DFT results

1. Ru2CuAl6 (C2/m), at 2.5 GPa: optB88-vdW electronic DOS in a window of about ±0.2 eV centered on the Fermi energy 0.208 states/eV per atom
2. B2 ZnY (Pm-3m, #221), at 4 GPa: PBE electronic DOS in a window of about ±0.2 eV centered on the Fermi energy 1.136 states/eV per atom, average electron speed at the Fermi level 2.912 10⁵ m/s, orientationally averaged unscreened plasma frequency 4.162 eV, direction-averaged resistivity scaling figure of merit (ρ0λ) 9.995 10⁻¹⁶ Ω m²
3. Nb₃Hf₃C₄ (P3m1, #156): LDA electronic DOS in a window of about ±0.2 eV centered on the Fermi energy 0.568 states/eV per atom
4. NiAl (R-3m), -1.6% uniaxial strain along [1-100]: PBEsol electronic DOS in a window of about ±0.2 eV centered on the Fermi energy 0.396 states/eV per atom, average electron speed at the Fermi level 6.373 10⁵ m/s, elastic strain energy 1.402 meV atom⁻¹, σ (uniaxial, tension positive) -2.229 GPa
5. InNiCo₂ (I4/mmm, #139): r²SCAN electronic DOS in a window of about ±0.2 eV centered on the Fermi energy 0.730 states/eV per atom, average electron speed at the Fermi level 3.681 10⁵ m/s, spin polarisation in the vicinity of the Fermi level -55.16 %, largest single-site spin moment (m_max) 1.860 μB
6. InGa4PSb4 (R3m), +3% biaxial strain in the (10-10) plane, other dimensions held: PBEsol electronic DOS in a window of about ±0.2 eV centered on the Fermi energy 0.083 states/eV per atom, elastic strain energy 17.95 meV atom⁻¹, avg. in-plane stress (+ = tension) 3.271 GPa
7. ZrRh (Pm-3m): MS2 electronic DOS in a window of about ±0.2 eV centered on the Fermi energy 0.969 states/eV per atom, average electron speed at the Fermi level 5.398 10⁵ m/s
8. Ti₂PSn (P6₃/mmc, #194): rSCAN electronic DOS in a window of about ±0.2 eV centered on the Fermi energy 0.783 states/eV per atom
9. C11b niobium disilicide: SCAN electronic DOS in a window of about ±0.2 eV centered on the Fermi energy 0.288 states/eV per atom, average electron speed at the Fermi level 7.337 10⁵ m/s
10. ordered HgSe₀.₅Te₀.₅ (R-3m, #166): optB86b-vdW electronic DOS in a window of about ±0.2 eV centered on the Fermi energy 0.553 states/eV per atom, average electron speed at the Fermi level 6.821 10⁵ m/s
11. CuInO₂ (copper indium oxide) (I4mm, #107), at 8 GPa: PBE+D3(BJ) electronic DOS in a window of about ±0.2 eV centered on the Fermi energy 0.222 states/eV per atom, average electron speed at the Fermi level 5.342 10⁵ m/s
12. SnZrSe₄ (C2/m, #12), +2% uniaxial strain along [001]: rVV10 electronic DOS in a window of about ±0.2 eV centered on the Fermi energy 0.254 states/eV per atom
13. Pt₃IrSi₄ (Pm, #6), +1.2% biaxial strain in the (010) plane: r²SCAN electronic DOS in a window of about ±0.2 eV centered on the Fermi energy 0.224 states/eV per atom, elastic strain energy 3.841 meV atom⁻¹, avg. in-plane stress (+ = tension) 3.506 GPa
14. HfTiVN3 (P3m1), on the lattice of HfTiNbN3: LDA+SOC electronic DOS in a window of about ±0.2 eV centered on the Fermi energy 0.511 states/eV per atom
15. Cd2Be3S4Te (R3m): LDA electronic DOS in a window of about ±0.2 eV centered on the Fermi energy 0.105 states/eV per atom
16. AgPt2AsO4 (Immm): PBEsol electronic DOS in a window of about ±0.2 eV centered on the Fermi energy 0.747 states/eV per atom
17. Ag₃LiPd₂H₄ (Amm2, #38): r²SCAN electronic DOS in a window of about ±0.2 eV centered on the Fermi energy 0.121 states/eV per atom
18. BiP₃Se₂Te₄ (Imm2, #44): TPSS electronic DOS in a window of about ±0.2 eV centered on the Fermi energy 0.486 states/eV per atom
19. vanadium aluminum carbide MAX phase: SCAN electronic DOS in a window of about ±0.2 eV centered on the Fermi energy 0.546 states/eV per atom
20. cubic tantalum carbide, +3% uniaxial strain along [001]: LDA electronic DOS in a window of about ±0.2 eV centered on the Fermi energy 0.325 states/eV per atom, average electron speed at the Fermi level 9.274 10⁵ m/s
21. ordered Hf₀.₆Zr₀.₄N (R-3m, #166): PBE electronic DOS in a window of about ±0.2 eV centered on the Fermi energy 0.332 states/eV per atom
22. Pt3Ge2 (Cmcm), -1.2% uniaxial strain along [010]: PBE electronic DOS in a window of about ±0.2 eV centered on the Fermi energy 0.395 states/eV per atom
23. GaCr₃ (Pm-3n, #223): PBEsol electronic DOS in a window of about ±0.2 eV centered on the Fermi energy 0.665 states/eV per atom
24. BiRuSr₂O₆ (P4/mmm, #123), on the lattice of Sr2RuNbO6: PBEsol electronic DOS in a window of about ±0.2 eV centered on the Fermi energy 0.337 states/eV per atom, largest single-site spin moment (m_max) 1.051 μB